Simulation summary

| crystal | space group | functional | HSE06+SOC band gap of the bands used [eV] |
|---|---|---|---|
| Mg2SnSiP4 | No. 82 | r²SCAN's bands fitted to HSE06's (with spin-orbit coupling) | 2.33 |